DFT results

monoclinic Br2 I1 O1 U1 [#12]; r2SCAN+rVV10; size of the I NMR quadrupolar coupling C_Q 331 MHz; highest nuclear quadrupole resonance frequency of iodine 98.2 MHz